Crystal & Symmetry & Case & Theory & Remark & Isotropic hyperfine parameter a for zirconium-91 [MHz] \\
\hline
HfZrO$_4$ & Pc, #7 & W–H defect pair (W$_{\mathrm{Hf}}$–H$_{\mathrm{i}}$), polar orthorhombic phase, Hf and Zr in alternate (001) planes, charge -2, spin 1/2, about C1 symmetry, nucleus: Zr with 7 O at 2.05 to 2.22 Å, 3.44 Å from the atom with the most spin & r2SCAN on HSE06 geometries & hardly checked against measurements for such a metal; the isotropic part is numerically unsure by about 3 MHz; the isotropic part lacks core polarization; in a test radical the isotropic part was over 25% off the all-electron value & -9.36 \\